{"formula": "AgAl", "sg": "P-6m2", "case": "(11-20) surface, 10.4 Å film", "xc": "r2SCAN", "remark": "doubtful: it includes the strain energy of another functional's geometry", "surface energy [J/m²]": 0.93}